DFT results

crystal	symmetry	system	method	remark	result
Nb2MoVS8	Pmm2, no. 25	neutral S vacancy (next to 1 Mo and 2 Nb), 24-atom supercell, referenced to the pure elements	SevenNet-l3i5 (machine-learned potential)	doubtful: it includes the strain energy of another functional's geometry	formation energy 2.14 eV
FrCoF3	P6_3/mmc, no. 194	Cu at the Co position, substitution level 1/6	DFT (PBEsol)	doubtful: the cell's symmetry or starting geometry may have kept it from a lower structure	largest spin moment on one atom 2.660 μB
Sc10Sn3Sb3	P-62m, no. 189	neutral Sn vacancy, periodic cell with 32 atoms	DFT-LDA	-	density of states within about 0.4 eV of the Fermi level 0.990 states/eV per atom
ScAuZn	P-62m, no. 189	-	optB88-vdW	-	density of states within about 0.4 eV of the Fermi level 0.670 states/eV per atom
Ag3BiTe4	C2/m	P substituting for Te (next to 4 Ag and 2 Bi), 1 in 12	HISS	-	density of states within about 0.4 eV of the Fermi level 0.368 states/eV per atom
Ti2ZnN	-	(10-10) film, roughly 13 angstroms thick	DFT (PBEsol)	-	work function 3.95 eV
VCdI4	-	neutral vanadium vacancy in a sheet, periodic cell with 36 atoms	WC	-	work function 5.21 eV
AlGaTe5	I-4, no. 82	-	PBEsol+D3(BJ)	-	volume 28.1 Å³/atom
(10-10)-oriented Zr2N surface	P-3m1, no. 164	8.5 Å thick film	DFT (PBEsol)	-	work function 3.19 eV
(001)-oriented Ni8ZnSi2 surface	Immm, no. 71	5.3 Å thick film	hybrid DFT (HSE06)	doubtful	work function 4.60 eV
ZrTa2	Fd-3m, no. 227	neutral H interstitial, periodic cell with 24 atoms	r2SCAN+SOC	-	density of states within about 0.4 eV of the Fermi level 1.524 states/eV per atom
Bi3InSe6	Cm, no. 8	Si at the Bi position (site 2 of 3), substitution level 1/9	r2SCAN+D3(BJ)	-	net spin moment of the cell 1 μB; largest spin moment on one atom 0.285 μB
Cd2ZnSeTe2	Cmc2_1, no. 36	-	PET-MAD-S 1.6+D3(BJ) (machine-learned potential)	-	formation energy -0.62 eV/atom
(001)-oriented La3Ru2Cu4 surface	C2/m, no. 12	8.0 Å thick film	optB88-vdW	-	work function 3.67 eV
Sc6Fe3Zn3B2C	C2/m	-	DFT (r2SCAN)	-	mean distance from C to its 2 nearest neighbours 1.815 Å; mean distance from B to its 2 nearest neighbours 1.877 Å
Hf4TiN5	I4/m	(001) surface, 6.7 Å film	DFT (r2SCAN)	-	mean distance to the nearest neighbour 2.162 Å; distance between the film's outermost nuclei 4.668 Å; shortest distance between two atoms 2.011 Å